r²SCAN predicts that Hf5As4 [C2/m] has a formation energy per atom of -0.85 eV atom⁻¹.